Calculated properties

- In4Ga3BN8 [Pm]: RPBE directionally averaged hole effective mass (harmonic mean) 0.164 m0
- Sr₃NiFe₂O₆ [P4/mmm, tetragonal]: GGA-PBE enthalpy of formation -1.88 eV per atom